Task: estimate the r2SCAN+rVV10//rev-vdW-DF2 result for the reaction MoO2(acac)2* + O* → MoO2(acac)* + CH3C(O)2CHC(CH3)O* on Mo(111) (acac: acetylacetonate) (remark: the same calculation in rev-vdW-DF2 missed its lab check; the saddle is only one stage's, and another may be higher; the barrier may be too low, as DFT didn't follow the whole path; DFT didn't follow the whole path).
Answer: ΔE‡ from the separately adsorbed reactants 1.27 eV

Q: What does r2SCAN+rVV10//rev-vdW-DF2 give for the elementary step H2O* + iPr-amd* → OH* + HiPr-amd* over Cu(111) (HiPr-amd: N,N'-diisopropylacetamidine, iPr-amd: N,N'-diisopropylacetamidinate) (remark: the same calculation in rev-vdW-DF2 missed its lab check)?
A: The ΔE‡ from the separately adsorbed reactants is 0.11 eV.

Q: What does r2SCAN+rVV10//rev-vdW-DF2 give for the elementary step RuHCl(CO)3* + H* → RuCl(CO)3* + H2* on Ru(0001) (remark: the same calculation in rev-vdW-DF2 missed its lab check; a ligand is bound by another atom than usual; only an estimate, as no saddle converged)?
A: The ΔE‡ from the separately adsorbed reactants is 0.99 eV.

Q: What does rev-vdW-DF2 give for the reaction HI* + O* → OH* + I* on Al-terminated Al3Ta(110) (remark: this method missed its lab check; the path may rise further; only an estimate, as no saddle converged; the top lies below the separated reactants or products)?
A: The ΔE‡ from the separately adsorbed reactants is -0.01 eV.

Task: estimate the r2SCAN+rVV10//rev-vdW-DF2 result for the surface reaction H2_ads + Cl_ads → HCl_ads + H_ads on Rh(111) (remark: the same calculation in rev-vdW-DF2 missed its lab check; only an estimate, as no saddle converged; the slab's lower magnetic state isn't used).
Answer: ΔE‡ from the separately adsorbed reactants 1.68 eV

Task: estimate the r2SCAN+rVV10//rev-vdW-DF2 result for the Langmuir–Hinshelwood reaction IrCl(CO)3* + H* → Ir(CO)3* + HCl* on the Si termination of IrSi(011) (axis convention b < a < c) (remark: the same calculation in rev-vdW-DF2 missed its lab check; the barrier may be too low, as DFT didn't follow the whole path; a much lower path may exist).
Answer: ΔE‡ from the separately adsorbed reactants 1.56 eV

Q: What does r2SCAN+rVV10//rev-vdW-DF2 give for the reaction cyclo[CCCH2CH2CCHCH2CH2]* + O* → cyclo[CCCH2CH2CCCH2CH2]* + OH* on Ir(211) (remark: the same calculation in rev-vdW-DF2 missed its lab check; a much lower path may exist)?
A: The ΔE‡ from the separately adsorbed reactants is 2.17 eV.

Q: What does RPBE//rev-vdW-DF2 give for Ru(C2H5)Cl3* + H* → RuCl3* + C2H6* on Al-terminated RuAl(100) (remark: a lower minimum lies just before the saddle)?
A: The ΔE‡ from the separately adsorbed reactants is 0.40 eV.